amorphous InGaZnO4 slab, bare before 6.0 HCl per nm² were added, recoil ejection of GaCl from the surface, kick along the outward normal to the group GaCl as a whole with ligands that it shared with its neighbours, which has 4 Ga-O and 1 Cl-Zn bonds to the surface and whose Ga lies 3.52 Å below the highest atom, 1.16 nm² cell at 0 K, one trajectory after a recoil of 14.28 eV by r2SCAN molecular dynamics (remark: may be off, as the trajectory didn't conserve energy well; a learned potential made the glass) => potential energy gain after 10.3 fs 1.27 eV, potential energy gain after 20.8 fs 3.03 eV, potential energy gain after 32.8 fs 4.44 eV, potential energy gain after 47.8 fs 5.79 eV, potential energy gain after 64.3 fs 6.92 eV, potential energy gain after 83.8 fs 7.98 eV
initially clean buckled-dimer Si(100)-p(2×2) with 10.2 Cl atoms added per nm², one impact of a neutral 15 eV Ar atom, normal incidence, impact parameter 1.55 Å to Cl (0.7 Å below the top) and 1.81 Å to another Cl (1.9 Å below the top), slab at 0 K, depths below the host's highest atom, negative above it by r2SCAN molecular dynamics (remark: the total energy wasn't well conserved; one trajectory, not a mean) => potential energy gain after 597.7 fs 4.78 eV, potential energy gain after 639.7 fs 4.40 eV
initially bare TiN(100), then modified (added O: 8.4 per nm²), recoil ejection of TiO4 from the surface, kick along the outward normal to the group TiO4 as a whole with ligands that it shared with its neighbours, which has 1 Ti-N and 4 O-Ti bonds to the surface and whose Ti lies 0.25 Å below the highest atom, 0.71 nm² cell at 0 K, one trajectory after a recoil of 29.64 eV by r2SCAN molecular dynamics => potential energy gain after 114.72 fs 22.93 eV
bare W(100), one impact of a neutral 25 eV He atom, incident along the normal, on a line that passes 1.45 Å from W at the top and 1.70 Å from W at the top, slab at 0 K, depths below the host's highest atom, negative above it by r2SCAN molecular dynamics (remark: one trajectory, not a mean) => potential energy gain after 13.1 fs 19.34 eV, potential energy gain after 31.6 fs 10.77 eV, potential energy gain after 49.7 fs 11.45 eV, potential energy gain after 67.6 fs 11.16 eV, potential energy gain after 82.5 fs 6.39 eV, potential energy gain after 126.7 fs 4.65 eV